Simulation summary

Si(100)-(2×1):H with one H on each dimer atom, etch step (*Si)SiCl3 + Cl2(g) → *SiCl + SiCl4(g) (Cl2 breaking the last Si-Si back bond; once the site has reacted with 2 HCl), cell area 1.18 nm² / r2SCAN+rVV10 (remark: a ligand bridges two atoms, which the equation doesn't show; other bonds change too) / ZPE correction to the reaction energy (separated reactants → separated products) 0.01 eV